First-principles data

As measured, Si (phase not stated) has a density of 2.33 g/cm³ (77 K). When beta-tin elemental silicon is calculated with PBEsol, the D_calc is 3.106 g/cm³, the average nearest-neighbour interatomic distance is 2.488 Å, the a-axis lattice constant is 4.802 Å, the c lattice constant is 2.605 Å and the ⟨d⟩ from the Si site to its 6 NNs is 2.527 Å. When ordered Sn0.375Si0.625 (space group P-4m2, #115) is calculated with PBEsol, the D_calc is 4.117 g/cm³, the average nearest-neighbour interatomic distance is 2.514 Å, the a-axis lattice constant is 4.132 Å, the c lattice constant is 11.73 Å and the ⟨d⟩ from the Sn site to its 4 NNs is 2.574 Å.